Computed values

| formula | symmetry | functional | result |
|---|---|---|---|
| Pt2CdSi | Pmmn | r2SCAN meta-GGA | interband imaginary permittivity ε″ at 0.5 eV 12; interband imaginary permittivity ε″ at 0.75 eV 33; interband imaginary permittivity ε″ at 1 eV 27; interband imaginary permittivity ε″ at 1.25 eV 22; interband imaginary permittivity ε″ at 1.5 eV 15; interband imaginary permittivity ε″ at 2 eV 14 |
| Sc2MgZr4 | Cmmm | r2SCAN meta-GGA | interband imaginary permittivity ε″ at 3 eV 14; interband imaginary permittivity ε″ at 5 eV 6.1 |
| SrCaAu4 | P6/mmm | r2SCAN meta-GGA | interband imaginary permittivity ε″ at 3 eV 8.3; interband imaginary permittivity ε″ at 5 eV 4.2 |
| Ti2NiIr2AuAl2 | P-4m2 | r2SCAN meta-GGA | interband imaginary permittivity ε″ at 3 eV 20; interband imaginary permittivity ε″ at 5 eV 11 |
| Ba2Zn3 | Cmce | r2SCAN meta-GGA | interband imaginary permittivity ε″ at 3 eV 9.4; interband imaginary permittivity ε″ at 5 eV 3.6 |
| Ti6Ru5Ir | Immm | r2SCAN meta-GGA | interband imaginary permittivity ε″ at 3 eV 28; interband imaginary permittivity ε″ at 5 eV 15 |
| NaInGe | F-43m | r2SCAN meta-GGA | interband imaginary permittivity ε″ at 0.5 eV 6.3; interband imaginary permittivity ε″ at 0.75 eV 8.5; interband imaginary permittivity ε″ at 1 eV 19; interband imaginary permittivity ε″ at 1.25 eV 26; interband imaginary permittivity ε″ at 1.5 eV 20; interband imaginary permittivity ε″ at 2 eV 13 |
| LaZr2Ga2 | I4/mmm | r2SCAN meta-GGA | interband imaginary permittivity ε″ at 0.5 eV 36; interband imaginary permittivity ε″ at 0.75 eV 29; interband imaginary permittivity ε″ at 1 eV 28; interband imaginary permittivity ε″ at 1.25 eV 18; interband imaginary permittivity ε″ at 1.5 eV 13; interband imaginary permittivity ε″ at 2 eV 13 |